First-principles data

crystal & space group & system & functional & remark & result \\
\hline
diamond cubic Si & Fd-3m & Au on Si's site next to Ge on Si's site, charge +1, spin 1, about Cs symmetry & r2SCAN on HSE06 geometries & the ground state is unsure & total spin-up minus spin-down population of the Au atoms 0.32 electrons; total spin-up minus spin-down population of the Ge atoms 0.03 electrons; total spin-up minus spin-down population of the Si atoms 1.64 electrons \\
cubic indium monophosphide & F$\bar{4}$3m & Au incorporated on the In sublattice, q = +1, S = 3/2, approximately T$_d$ symmetry & PBEsol on HSE06 geometries & the ground state is unsure; a mean over unlike nuclei or directions; not a gapped ground state in this method & total spin-up minus spin-down population of the Au atoms 0.39 electrons; total spin-up minus spin-down population of the In atoms 0.32 electrons; total spin-up minus spin-down population of the P atoms 2.30 electrons \\
rutile tin(IV) oxide & P4$_2$/mnm & Au incorporated on the Sn sublattice, Q = -1, S = 1, pseudo-D2h symmetry & r2SCAN on HSE06 geometries & the ground state is unsure & total spin-up minus spin-down population of the Au atoms 0.97 electrons; total spin-up minus spin-down population of the O atoms 0.99 electrons; total spin-up minus spin-down population of the Sn atoms 0.04 electrons \\
tetragonal SrTiO3 & I4/mcm & Au on Ti's site, charge -2, spin 1/2, about C1 symmetry & PBEsol on HSE06 geometries & this charge is never the stable one; some of the distortion may be the host's own & total spin-up minus spin-down population of the Au atoms 0.47 electrons; total spin-up minus spin-down population of the O atoms 0.41 electrons; total spin-up minus spin-down population of the Sr atoms -0.01 electrons; total spin-up minus spin-down population of the Ti atoms 0.13 electrons \\